{"formula": "Ru(0001) with adsorbed RuH(PF2)2", "xc": "rev-vdW-DF2", "remark": "this method missed its lab check; some starts fell apart, so it may be short-lived", "formation energy (against Ru(s), HF(g), PH3(g) and H2(g)) [eV]": -4.87}
{"formula": "Mo(110) with adsorbed CH2NH2", "xc": "r²SCAN+rVV10//rev-vdW-DF2", "remark": "the same calculation in rev-vdW-DF2 missed its lab check", "formation energy (against CH4(g), NH3(g) and H2(g)) [eV]": -0.09}
{"formula": "Ir(111) with adsorbed AlF2", "xc": "optB88-vdW//rev-vdW-DF2", "remark": "the same calculation in rev-vdW-DF2 missed its lab check", "formation energy (against Al(s), HF(g) and H2(g)) [eV]": -4.43}
{"formula": "Rh(CH2CHCH2) adsorbed on Rh(111) with an O precoverage of 11.9 nm⁻²", "case": "1.01 nm² cell", "xc": "optB88-vdW//rev-vdW-DF2", "remark": "the same calculation in rev-vdW-DF2 missed its lab check on clean surfaces; the layer rearranges into a higher form than its reference, and a lower one may exist", "formation energy (against Rh(s), CH4(g) and H2(g)) [eV]": 3.15, "change in adsorption energy from the clean surface (positive if weaker) [eV]": 0.15}
{"formula": "fluorine interstitial in low-density a-InGaZnO4 with a density of 4.75 g cm⁻³", "case": "at a site where it rests at charge -1 as a fluoride ion, with F bonded to In at 2.14 Å, In at 2.22 Å, Ga at 2.34 Å, Fermi level at the conduction band minimum, against ½F2", "xc": "DFT (r2SCAN)", "remark": "a learned potential made the glass; not checked against measurements; one site in one model", "formation energy (charge -1) [eV]": -3.69}